DFT results

We ran RPBE//rev-vdW-DF2 on the TaF₅ + SiH₃ → TaF₄ + SiH₃F reaction with all species adsorbed on Si-terminated TaSi₂(10-12) (remark: this method puts whole depositions too far uphill) and found that its reaction energy (each species adsorbed separately) is -0.25 eV.
We ran r²SCAN ΔSCF on r²SCAN+rVV10 geometries on an O atom (bonded to H and C, and to 2 Mo of the surface) of intact adsorbed BuOH on Mo(110), with half a layer of O in threefold hollows (2×1) (coverage 0.89 per nm²) (remark: not checked against measurements) and found that its core-level O 1s binding-energy shift (relative to O bonded to H and C in gaseous BuOH, after adding the adsorbate-free surface's work function) is 0.09 eV, its initial-state part of the O 1s shift (relative to O bonded to H and C in gaseous BuOH, after adding the adsorbate-free surface's work function) is 3.21 eV and its final-state (screening) part of the O 1s shift (relative to O bonded to H and C in gaseous BuOH, after adding the adsorbate-free surface's work function) is -3.12 eV.
We ran DFT-r2SCAN on Au on Si's site in 4H-SiC (space group P63mc) (4H polytype, hexagonal (h) Si site, neutral, 3 unpaired electrons) and found that its displacement of Au from the lattice site is 0.01 Å.
When the oxidation by aqueous Br₂ of the Si–Si bond in silicon modeled as a Si(SiH₃)F₂–SiH₃ cluster (one-step oxidation, [etchant] = 1 M, 3 extra explicit H2O) is calculated with B3LYP-D4/C-PCM (remark: this method missed its lab check), the Gibbs energy rise at 25 °C (between the two points that set ωB97M-V's barrier) is 87.7 kJ/mol.
We ran r²SCAN+rVV10 on the tetragonal polymorph of Hf₀.₅Zr₀.₅O₂ (P42/nmc) with 12.5% of its cation sites taken by La and 12.5% by Ta (stress-free, Hf₁₂Zr₁₂La₄Ta₄O₆₄ SQS supercell, one configuration) (remark: the tetragonal cell is distorted, and is tetragonal only on average) and found that its mean Bader charge of La is 2.16 e, its mean Bader charge of Hf is 2.74 e, its mean Bader charge of Zr is 2.69 e, its mean Bader charge of Ta is 3.00 e and its mean Bader charge of O is -1.34 e.
We ran rev-vdW-DF2 on In_3 on clean monoclinic HfO₂(-111) (lowest-energy isomer identified, without surface reaction) (remark: the same calculation in r2SCAN+rVV10 missed its lab check) and found that its binding energy per atom against isolated adatoms (positive if bound) is 0.40 eV, its energy to detach one atom as an isolated adatom is 0.65 eV and its binding energy per atom against free atoms (positive if bound) is 1.71 eV.
We ran rev-vdW-DF2 on r²SCAN+rVV10 geometries on one Hf atom on suspended single-layer 1H-MoS₂ with a vacancy cluster of one Mo plus its six nearest-neighbour S atoms (remark: the same calculation in r2SCAN+rVV10 missed its lab check; the empty opening is metastable) and found that its binding energy (at its deepest site, against the free atom, positive if bound) is 8.88 eV and its energy relative to an adatom on the pristine sheet (at its deepest site) is -6.26 eV.
We ran HSE06 on r²SCAN geometries on a Ga atom (bonded to 4 O; 3.80 Å from the defect) at interstitial H (charge +1; as a hydroxyl; nearest metals Ga at 2.4 Å, In at 2.7 Å, Ga at 2.8 Å, Ga at 3.0 Å and In at 3.2 Å) in amorphous indium-gallium oxide (2:1 In:Ga) (remark: such values missed their lab check; a learned potential made the glass) and found that its quadrupole coupling C_Q of ⁷¹Ga is -24.6 MHz.
We ran transition-state theory on ωB97M-V//r²SCAN+rVV10 on the reaction SiCl2(g) + H* → SiHCl2* (insertion in a surface bond) at a surface Si atom on (2×1) phase of H-covered Si(001) (2.36 nm² supercell) (remark: not checked against measurements) and found that its log10 of the rate of crossing the barrier in s⁻¹ (from the gas at 1 Torr, per free site, 400 °C) is -1.0, its log10 of the rate of crossing the barrier in s⁻¹ (from the gas at 1 Torr, per free site, 600 °C) is -0.4, its log10 of the rate of crossing the barrier in s⁻¹ (from the gas at 1 Torr, per free site, 800 °C) is 0.0, its log10 of the rate of crossing the barrier in s⁻¹ (from the gas at 1 Torr, per free site, 1000 °C) is 0.4, its log10 of the rate constant of crossing the barrier in s⁻¹ (from the adsorbed state, 400 °C) is 6.4 and its log10 of the rate constant of crossing the barrier in s⁻¹ (from the adsorbed state, 600 °C) is 7.8.
We ran DFT-r2SCAN on a carbon atom occupying an oxygen lattice site (CO) in monoclinic zirconium oxide (net charge -2, oxygen site of coordination number 4, defect symmetry C1) and found that its mean distance from C to 4 Zr neighbours (for the defect's C) is 2.137 Å and its net spin moment is 0 μB.
When BCl₂-adsorbed α-cristobalite SiO₂ (101) surface, 4.9 single silanol groups/nm² (molecularly adsorbed at 0.61 per nm²) is calculated with rev-vdW-DF2//r²SCAN+rVV10 (remark: the same calculation in r2SCAN+rVV10 missed its lab check; at best metastable, as a reacted form is lower in r2SCAN+rVV10), the adsorption energy (negative if bound) is -0.72 eV.
We ran DFT-r2SCAN on silicon on the hafnium site (SiHf) in zircon-type hafnium(IV) silicate (most favourable atomic arrangement for each defect charge) (remark: not checked against measurements) and found that its transition level above valence band (-1/-2) is 4.76 eV, its pressure coefficient of the transition level's height above the valence band (-1/-2) is 51 meV/GPa and its pressure coefficient of the transition level's depth below the conduction band (-1/-2) is -26 meV/GPa.